Computed values

InGa2AlO6 in R-3, neutral Al interstitial, 40-atom cell by r2SCAN -> largest shift of a host atom 2.055 Å
Ge5Te6 in C2/m, #12, neutral H in an interstitial position, 33-atom supercell by rVV10 -> largest shift of a host atom 0.573 Å
zircon-type scandium orthoarsenate in I41/amd, #141, neutral O vacancy, 36-atom supercell by r2SCAN -> largest shift of a host atom 0.328 Å
nickel monoaluminide (NiAl) in P-3m1, #164, neutral O in an interstitial position, 54-atom supercell by r2SCAN -> largest shift of a host atom 0.189 Å
SrMg2Zn2 in I4/mmm, #139, neutral N in an interstitial position, 25-atom supercell by r2SCAN -> largest shift of a host atom 0.157 Å
U3As4 in I-43d, neutral C interstitial, 28-atom cell by PBEsol -> largest shift of a host atom 0.232 Å
TaMoS2Te2 in Pm, #6, neutral interstitial Mo, 24-atom supercell by r2SCAN+rVV10 (remark: doubtful: the cells may differ in a second way, such as a distortion that only some of them made, so their differences needn't come from the stated change) -> largest shift of a host atom 1.016 Å
CaPt3B in P-6m2, neutral N interstitial, 30-atom cell by r2SCAN -> largest shift of a host atom 0.476 Å
Ga3Al5P8 in Amm2, neutral H interstitial, 32-atom cell by r2SCAN -> largest shift of a host atom 0.959 Å
BaCaAu10 in Pmmm, #47, neutral interstitial Au, 24-atom supercell by r2SCAN -> largest shift of a host atom 0.526 Å
Ba2IrPt3Ge4 in P-4m2, neutral Pt interstitial, 30-atom cell by r2SCAN -> largest shift of a host atom 0.673 Å
ZrTiCu2Si4 in P4mm, #99, neutral interstitial Si, 32-atom supercell by r2SCAN -> largest shift of a host atom 0.292 Å